Simulation summary

LDA predicts that the (001) surface of RuAsTe (P21/c) (14.7 Å film) has an electron work function of 4.82 eV.